| Compound | System | Functional | Remark | Vertical level above valence band of 4H-SiC (charge +1 to 0) [eV] | Relaxation energy after the vertical transition (charge +1 to 0) [eV] | Mass-weighted displacement ΔQ between the charge states (+1/0) [amu^½ Å] |
|---|---|---|---|---|---|---|
| an O vacancy near the interface of SiO2 on the polar faces of 4H-SiC | 0.9 Å into the amorphous SiO2 from interface 1, the Si face, (0001), of 4H-SiC against SiO2, at a site bonded to 2 Si | HSE06 | one site in one model; one charge is only metastable; this method missed its lab check; includes rebonding | 1.32 | 1.56 | 3.9 |